Calculated properties

When Cu2 Hg1 Pb1 Se2 Te2 (C2, No. 5) (uniaxial strain ε = -1% along [001]) is calculated with PET-MAD-S 1.6 (machine-learned potential), the strain energy is 0.225 meV atom⁻¹ and the uniaxial stress σ (positive in tension) is -0.257 GPa.
When stannite copper cadmium tin sulfide (uniaxial strain ε = +0.5% along [100]) is calculated with MACE-MPA-0+D3(BJ) (machine-learned potential), the strain energy is 0.052 meV atom⁻¹ and the uniaxial stress σ (positive in tension) is 0.162 GPa.
When Ta3 W13 (Amm2, No. 38) (uniaxial strain ε = -2% along [010]) is calculated with EAM (force field), the strain energy is 7.396 meV atom⁻¹ and the uniaxial stress σ (positive in tension) is -7.276 GPa.
We ran DFT (r2SCAN) on gallium (R-3m, No. 166) (under biaxial strain of -2.25% in the (0001) plane) (remark: doubtful) and found that its strain energy is 9.568 meV atom⁻¹.